At the DFT-PBE level, tetragonal La1 O8 P2 Y1 [#119] (remark: doubtful: it includes the strain energy of another functional's geometry) shows an excess enthalpy over a mechanical mixture of I41/amd YPO4 and I41/amd LaPO4 of 21.57 meV per atom.